W6Co6As in R-3m was studied in r2SCAN, where its mismatch between the occupied Co d states and those of Pd equals 0.23 eV.